DFT results

At the r²SCAN+rVV10 level, La2SbO5 (space group P-1, No. 2) shows a magnetization M of 0.00 μB per atom. At the r2SCAN level, Rb2CuVO4 (space group C2/m, No. 12) shows a magnetization M of 0.00 μB per atom. At the r2SCAN level, Sn5C (space group P-3m1) shows a magnetization M of 0.00 μB per atom. According to r2SCAN, YRhWO6 (space group P21/c) has a magnetization M of 0.00 μB per atom. According to r2SCAN, Nb3Ge5 (space group P-4n2, No. 118) has a magnetization M of 0.00 μB per atom. According to HSE06, NaSrBiO4 (space group P4_122, No. 91) has a magnetization M of 0.00 μB per atom. According to r²SCAN+rVV10, PtN2O7 (space group Pc, No. 7) has a magnetization M of 0.00 μB per atom. According to r²SCAN+rVV10, Ba4CuN3 (space group P2_1/c, No. 14) has a magnetization M of 0.00 μB per atom. According to r2SCAN, K3TlAg4F16 (space group P422, No. 89) (remark: the magnetic order is undecided) has a magnetization M of 0.00 μB per atom. According to r2SCAN, YAuF6 (space group P4/mnc, No. 128) has a magnetization M of 0.00 μB per atom. At the r2SCAN level, Ti3CrC (space group P4/nmm, No. 129) (remark: the magnetic order is undecided) shows a magnetization M of 0.00 μB per atom. At the r²SCAN+U level, NiSi2O5 (space group C2/c, No. 15) (remark: the magnetic order is undecided) shows a magnetization M of 0.00 μB per atom.